First-principles data

AlGa<sub>5</sub>Sb<sub>3</sub>As<sub>3</sub> (P3m1)
functional: PBEsol
modulus of rigidity (Hill average): 32.70 GPa
VRH-averaged elastic modulus E: 82.60 GPa
elastic tensor component C<sub>11</sub>: 105.1 GPa
elastic tensor component C<sub>12</sub>: 37.54 GPa
elastic tensor component C<sub>13</sub>: 29.89 GPa
elastic tensor component C<sub>33</sub>: 118.3 GPa

NbMn<sub>2</sub>CaO<sub>6</sub> (P1)
functional: HSE06
modulus of rigidity (Hill average): 57.44 GPa
VRH-averaged elastic modulus E: 151.6 GPa
maximum local spin moment: 4.334 μB
ν<sub>VRH</sub>: 0.320
longitudinal wave speed c<sub>L</sub> in a polycrystal: 6.771 km s⁻¹
transverse wave speed c<sub>T</sub> in a polycrystalline solid: 3.487 km s⁻¹

VMnKF<sub>6</sub> (P312)
functional: CHGNet 0.3.0 (machine-learned potential)
modulus of rigidity (Hill average): 6.90 GPa
VRH-averaged elastic modulus E: 18.60 GPa
elastic tensor component C<sub>11</sub>: 39.12 GPa
elastic tensor component C<sub>12</sub>: 21.71 GPa
elastic tensor component C<sub>13</sub>: 13.42 GPa
elastic tensor component C<sub>33</sub>: 21.25 GPa

Ge<sub>4</sub>SnSTe<sub>4</sub> (R-3m)
functional: PET-OMAD-S (machine-learned potential)
modulus of rigidity (Hill average): 28.37 GPa
VRH-averaged elastic modulus E: 72.12 GPa
elastic tensor component C<sub>11</sub>: 87.58 GPa
elastic tensor component C<sub>12</sub>: 27.63 GPa
elastic tensor component C<sub>13</sub>: 42.42 GPa
elastic tensor component C<sub>33</sub>: 72.26 GPa

Rb$_{4}$MoS$_{4}$ (rubidium molybdenum sulfide) (#215)
functional: SevenNet-l3i5 (machine-learned potential)
modulus of rigidity (Hill average): 3.20 GPa
VRH-averaged elastic modulus E: 8.51 GPa
elastic tensor component C<sub>11</sub>: 11.97 GPa
elastic tensor component C<sub>12</sub>: 6.43 GPa
elastic tensor component C<sub>44</sub>: 3.53 GPa
ν<sub>VRH</sub>: 0.329

Nb<sub>6</sub>Ta (I4/mmm)
functional: PET-MAD-S 1.6 (machine-learned potential)
modulus of rigidity (Hill average): 12.04 GPa
VRH-averaged elastic modulus E: 34.84 GPa
elastic tensor component C<sub>11</sub>: 142.4 GPa
elastic tensor component C<sub>12</sub>: 93.43 GPa
elastic tensor component C<sub>13</sub>: 93.72 GPa
elastic tensor component C<sub>33</sub>: 140.7 GPa

ruthenium metal (Fm-3m)
functional: MACE-MPA-0 (machine-learned potential)
modulus of rigidity (Hill average): 214.8 GPa
VRH-averaged elastic modulus E: 527.0 GPa
elastic tensor component C<sub>11</sub>: 524.3 GPa
elastic tensor component C<sub>12</sub>: 220.5 GPa
elastic tensor component C<sub>44</sub>: 270.9 GPa
ν<sub>VRH</sub>: 0.227
experimental value: Ru (P63/mmc): shear modulus 168.6 GPa; Ru (hcp, P63/mmc): Young's modulus 431.49 GPa, Poisson's ratio 0.25

Sn<sub>2</sub>GaBa<sub>2</sub> (Cmc2<sub>1</sub>)
functional: PET-MAD-S 1.6 (machine-learned potential)
modulus of rigidity (Hill average): 14.26 GPa
VRH-averaged elastic modulus E: 36.78 GPa
ν<sub>VRH</sub>: 0.289
longitudinal wave speed c<sub>L</sub> in a polycrystal: 3.026 km s⁻¹
transverse wave speed c<sub>T</sub> in a polycrystalline solid: 1.648 km s⁻¹
elastic Debye temperature θ<sub>D</sub>: 164.6 K

Pt<sub>4</sub>Cr (I4/m)
functional: MACE-MPA-0 (machine-learned potential)
remark: not the ground state
modulus of rigidity (Hill average): 83.97 GPa
VRH-averaged elastic modulus E: 224.4 GPa
elastic tensor component C<sub>11</sub>: 331.5 GPa
elastic tensor component C<sub>12</sub>: 172.0 GPa
elastic tensor component C<sub>13</sub>: 188.9 GPa
elastic tensor component C<sub>33</sub>: 290.4 GPa

GaScBr<sub>6</sub> (Fm-3m)
functional: SevenNet-l3i5 (machine-learned potential)
modulus of rigidity (Hill average): 12.08 GPa
VRH-averaged elastic modulus E: 31.78 GPa
elastic tensor component C<sub>11</sub>: 56.03 GPa
elastic tensor component C<sub>12</sub>: 14.89 GPa
elastic tensor component C<sub>44</sub>: 8.34 GPa
ν<sub>VRH</sub>: 0.315

ScZr8 (P6/mmm)
functional: MACE-MPA-0 (machine-learned potential)
modulus of rigidity (Hill average): 41.60 GPa
VRH-averaged elastic modulus E: 108.2 GPa
elastic tensor component C<sub>11</sub>: 155.1 GPa
elastic tensor component C<sub>12</sub>: 67.40 GPa
elastic tensor component C<sub>13</sub>: 53.20 GPa
elastic tensor component C<sub>33</sub>: 156.3 GPa

InHgPS (R3m), on the lattice of HgInPSe
functional: PET-OMat-S (machine-learned potential)
modulus of rigidity (Hill average): 23.24 GPa
VRH-averaged elastic modulus E: 57.92 GPa
elastic tensor component C<sub>11</sub>: 69.67 GPa
elastic tensor component C<sub>12</sub>: 19.78 GPa
elastic tensor component C<sub>13</sub>: 18.92 GPa
elastic tensor component C<sub>33</sub>: 89.79 GPa

Al<sub>5</sub>AgCo<sub>4</sub> (P4/mmm)
functional: MACE-MPA-0 (machine-learned potential)
modulus of rigidity (Hill average): 76.61 GPa
VRH-averaged elastic modulus E: 198.5 GPa
elastic tensor component C<sub>11</sub>: 272.6 GPa
elastic tensor component C<sub>12</sub>: 110.1 GPa
elastic tensor component C<sub>13</sub>: 127.8 GPa
elastic tensor component C<sub>33</sub>: 193.2 GPa

Hf2MgSi2 (Immm)
functional: PET-OMat-S (machine-learned potential)
modulus of rigidity (Hill average): 82.78 GPa
VRH-averaged elastic modulus E: 203.1 GPa
ν<sub>VRH</sub>: 0.227
longitudinal wave speed c<sub>L</sub> in a polycrystal: 5.329 km s⁻¹
transverse wave speed c<sub>T</sub> in a polycrystalline solid: 3.168 km s⁻¹
elastic Debye temperature θ<sub>D</sub>: 401.4 K

Mg2YTaO6 (R3)
functional: MACE-MPA-0 (machine-learned potential)
modulus of rigidity (Hill average): 75.18 GPa
VRH-averaged elastic modulus E: 191.1 GPa
elastic tensor component C<sub>11</sub>: 251.7 GPa
elastic tensor component C<sub>12</sub>: 100.5 GPa
elastic tensor component C<sub>13</sub>: 79.41 GPa
elastic tensor component C<sub>33</sub>: 230.6 GPa

Pt<sub>4</sub>ScCa<sub>3</sub> (P4/mmm)
functional: SevenNet-0 (machine-learned potential)
modulus of rigidity (Hill average): 17.49 GPa
VRH-averaged elastic modulus E: 48.53 GPa
elastic tensor component C<sub>11</sub>: 80.67 GPa
elastic tensor component C<sub>12</sub>: 66.07 GPa
elastic tensor component C<sub>13</sub>: 64.33 GPa
elastic tensor component C<sub>33</sub>: 96.41 GPa

GaIn<sub>2</sub>PSb<sub>2</sub> (I-4m2)
functional: MACE-MPA-0 (machine-learned potential)
modulus of rigidity (Hill average): 22.17 GPa
VRH-averaged elastic modulus E: 57.91 GPa
elastic tensor component C<sub>11</sub>: 84.74 GPa
elastic tensor component C<sub>12</sub>: 23.16 GPa
elastic tensor component C<sub>13</sub>: 40.92 GPa
elastic tensor component C<sub>33</sub>: 67.53 GPa

CoPt3 (I4/mmm)
functional: PET-OMat-S (machine-learned potential)
modulus of rigidity (Hill average): 74.02 GPa
VRH-averaged elastic modulus E: 199.0 GPa
elastic tensor component C<sub>11</sub>: 277.0 GPa
elastic tensor component C<sub>12</sub>: 184.6 GPa
elastic tensor component C<sub>13</sub>: 177.1 GPa
elastic tensor component C<sub>33</sub>: 284.0 GPa

silicon pyrophosphate (P6<sub>3</sub>/m)
functional: PBEsol
modulus of rigidity (Hill average): 68.80 GPa
VRH-averaged elastic modulus E: 162.6 GPa
elastic tensor component C<sub>11</sub>: 165.5 GPa
elastic tensor component C<sub>12</sub>: -7.89 GPa
elastic tensor component C<sub>13</sub>: 48.30 GPa

Sn<sub>4</sub>MoC<sub>5</sub> (P3m1)
functional: PET-OMat-S (machine-learned potential)
modulus of rigidity (Hill average): 63.28 GPa
VRH-averaged elastic modulus E: 163.8 GPa
elastic tensor component C<sub>11</sub>: 243.4 GPa
elastic tensor component C<sub>12</sub>: 86.19 GPa
elastic tensor component C<sub>13</sub>: 70.72 GPa
elastic tensor component C<sub>33</sub>: 249.6 GPa

Al<sub>4</sub>AgGdGe<sub>2</sub> (R-3m)
functional: SevenNet-l3i5 (machine-learned potential)
modulus of rigidity (Hill average): 17.68 GPa
VRH-averaged elastic modulus E: 49.53 GPa
elastic tensor component C<sub>11</sub>: 110.7 GPa
elastic tensor component C<sub>12</sub>: 71.16 GPa
elastic tensor component C<sub>13</sub>: 67.62 GPa
elastic tensor component C<sub>33</sub>: 116.5 GPa

Mo2Ti3Hf2N7 (R3m)
functional: PET-OMat-S (machine-learned potential)
modulus of rigidity (Hill average): 114.6 GPa
VRH-averaged elastic modulus E: 300.7 GPa
elastic tensor component C<sub>11</sub>: 397.9 GPa
elastic tensor component C<sub>12</sub>: 176.5 GPa
elastic tensor component C<sub>13</sub>: 217.2 GPa
elastic tensor component C<sub>33</sub>: 378.2 GPa

H<sub>4</sub>NI (P4/nmm)
functional: rev-vdW-DF2
modulus of rigidity (Hill average): 8.14 GPa
VRH-averaged elastic modulus E: 20.05 GPa
elastic tensor component C<sub>11</sub>: 24.11 GPa
elastic tensor component C<sub>12</sub>: 12.44 GPa
elastic tensor component C<sub>13</sub>: 4.65 GPa

Li<sub>2</sub>SiSe<sub>2</sub>S (Cmc2<sub>1</sub>)
functional: MACE-MPA-0 (machine-learned potential)
modulus of rigidity (Hill average): 11.42 GPa
VRH-averaged elastic modulus E: 30.02 GPa
ν<sub>VRH</sub>: 0.315
longitudinal wave speed c<sub>L</sub> in a polycrystal: 3.831 km s⁻¹
transverse wave speed c<sub>T</sub> in a polycrystalline solid: 1.992 km s⁻¹
elastic Debye temperature θ<sub>D</sub>: 235.8 K